HfZrO4 (Pc), Al on Hf's site next to Ta on Hf's site, an ordered alloy; DFT-r2SCAN (remark: some electrons of Al_Hf–Ta_Hf(-4) may be the host's own; Al_Hf–Ta_Hf(-4) may not be converged); transition level above valence band (-2/-4) 4.42 eV
α-As2Se3, Se on the As site, 4e site (0.37, 0.2, 0.76); r2SCAN+rVV10 with HSE06 band edges; transition level above valence band (+1/0) 0.82 eV; transition level below conduction band (+1/0) 1.18 eV; transition level above valence band (0/-1) 0.94 eV; transition level below conduction band (0/-1) 1.06 eV
NaY(PO4)F (C2/m), S substitutional on F; r2SCAN with HSE06 band edges (remark: further charges may be stable); transition level above valence band (+3/+2) 1.38 eV; transition level below conduction band (+3/+2) 6.14 eV; transition level above valence band (+2/+1) 1.53 eV; transition level below conduction band (+2/+1) 5.99 eV; transition level above valence band (+1/0) 2.79 eV; transition level below conduction band (+1/0) 4.73 eV
BaAl4S7 (Pmn21), H interstitial; DD-RSH-CAM; transition level above valence band (+1/-1) 2.90 eV; transition level below conduction band (+1/-1) 2.03 eV